First-principles data

Compound, Theory, "αV/3 (r2SCAN+U, full QHA, 300 K) [ppm/°C]", "Absolute ratio of negative- to positive-Grüneisen mode contributions to thermal expansion at 300 K, calculated with r²SCAN+U [%]"
kusachiite (Bi₂CuO₄), r2SCAN+U, 8.8, 0.00